{"formula": "CuHgAlS3", "sg": "Pmm2, #25", "xc": "HSE06", "calculated VBM–CBM gap [eV]": 0.93}
{"formula": "Ta2Ni3Pt3", "sg": "P21/m, #11", "xc": "r2SCAN", "calculated VBM–CBM gap [eV]": 0.00}
{"formula": "Li2SrAg2", "sg": "I4/mmm, #139", "xc": "r2SCAN", "calculated VBM–CBM gap [eV]": 0.00}
{"formula": "AgHgGaTe3", "sg": "Cm, #8", "xc": "HSE06+D3", "calculated VBM–CBM gap [eV]": 0.49}
{"formula": "AgNbO3", "sg": "R-3, #148", "xc": "PBE0", "calculated VBM–CBM gap [eV]": 4.67, "measured": "AgNbO3 (phase not stated): band gap = 2.86 eV"}
{"formula": "SbOCl", "sg": "P21/m", "xc": "HSE06", "calculated VBM–CBM gap [eV]": 3.13}
{"formula": "Cs2NaAlP2", "sg": "Ibam, #72", "xc": "vdW-DF3-opt2", "calculated VBM–CBM gap [eV]": 1.47}
{"formula": "GaBr2O4(ClO2)", "sg": "P1, #1", "xc": "GW (G0W0 from r2SCAN)", "calculated VBM–CBM gap [eV]": 4.83}
{"formula": "Hg4TaCl6", "sg": "Ama2, #40", "xc": "r2SCAN+rVV10", "calculated VBM–CBM gap [eV]": 0.00}
{"formula": "BaSrYSbO6", "sg": "F-43m, #216", "xc": "DD-r2SCANH with spin-orbit coupling", "calculated VBM–CBM gap [eV]": 7.06}
{"formula": "Ti2Mo3Si3", "sg": "Fmm2", "xc": "r2SCAN+rVV10", "calculated VBM–CBM gap [eV]": 0.00}
{"formula": "Li2Cd3SiAs4", "sg": "C2, #5", "xc": "r2SCAN", "calculated VBM–CBM gap [eV]": 0.61}